Calculated properties

With r2SCAN+rVV10, we obtain for tetragonal (P4mm) PbZr0.5Ti0.5O3(001) sandwiched between short-circuited Ag(001) electrodes (16 cation planes thick, ending in (Zr,Ti)O2 below and PbO above, ordered alloy, fcc Ag strained to fit the film, single domain, polarized toward the top interface, planes counted from the interface that the polarization points away from) (remark: not checked against measurements) a density of states at the Fermi level in cation plane 1 of 0.0079 per eV per cation, a density of states at the Fermi level in cation plane 2 of 0.00095 per eV per cation, a density of states at the Fermi level in cation plane 3 of 0.00049 per eV per cation, a density of states at the Fermi level in cation plane 4 of 1.6e-05 per eV per cation, a density of states at the Fermi level in cation plane 5 of 2.5e-05 per eV per cation and a density of states at the Fermi level in cation plane 6 of 4.3e-07 per eV per cation.
With r2SCAN+rVV10, we obtain for a polar Pca2_1 ZrO2(111) slab between the (0001) faces of two ruthenium electrodes shorted together (6 cation planes thick, hcp Ru strained to fit the film, abrupt single-domain model, polarization counted from cubic fluorite, polarized from bottom to top, with one O vacancy just above cation plane 1 from the bottom (by its place in the cubic fluorite), on a site that is threefold in the bulk, one per 46 Å², neutral cell, planes counted from the interface that the polarization points away from) (remark: not checked against measurements; the vacancy moved to another sort of site, and these values are for that one) a density of states at the Fermi level in cation plane 1 of 0.11 per eV per cation, a density of states at the Fermi level in cation plane 2 of 0.0059 per eV per cation, a density of states at the Fermi level in cation plane 3 of 0.00031 per eV per cation, a density of states at the Fermi level in cation plane 4 of 0.00035 per eV per cation, a density of states at the Fermi level in cation plane 5 of 0.0059 per eV per cation and a density of states at the Fermi level in cation plane 6 of 0.12 per eV per cation.
Calculations on a w-Al0.67Sc0.33N(0001) capacitor (Pt(111) electrodes, shorted, V = 0) (8 cation planes thick, ordered alloy with zigzag chains of the rarer cation, fcc Pt strained to fit the film, abrupt single-domain model, polarized from bottom to top, with one N vacancy in the layer of cation plane 2 from the bottom, one per 55 Å², neutral cell, planes counted from the interface that the polarization points away from) with r2SCAN+rVV10 (remark: not checked against measurements) yield a density of states at the Fermi level in cation plane 1 of 0.019 per eV per cation, a density of states at the Fermi level in cation plane 2 of 0.0099 per eV per cation, a density of states at the Fermi level in cation plane 3 of 0.00093 per eV per cation, a density of states at the Fermi level in cation plane 4 of 0.00019 per eV per cation, a density of states at the Fermi level in cation plane 5 of 0.00034 per eV per cation and a density of states at the Fermi level in cation plane 6 of 0.00072 per eV per cation.
With r2SCAN+rVV10, we obtain for a slab of Pca2_1 Hf0.5Zr0.5O2(111) in contact on both sides with the (111) surface of short-circuited iridium electrodes (6 cation planes thick, ordered alloy, fcc Ir strained to fit the film, abrupt single-domain model, polarization counted from cubic fluorite, polarized from bottom to top, with one O vacancy just above cation plane 4 from the bottom (by its place in the cubic fluorite), on a site that is threefold in the bulk, one per 45 Å², neutral cell, planes counted from the interface that the polarization points away from) (remark: not checked against measurements; the defect may be spread over several sites) a density of states at the Fermi level in cation plane 1 of 0.062 per eV per cation, a density of states at the Fermi level in cation plane 2 of 0.0033 per eV per cation, a density of states at the Fermi level in cation plane 3 of 0.00016 per eV per cation, a density of states at the Fermi level in cation plane 4 of 0.00018 per eV per cation, a density of states at the Fermi level in cation plane 5 of 0.0037 per eV per cation and a density of states at the Fermi level in cation plane 6 of 0.068 per eV per cation.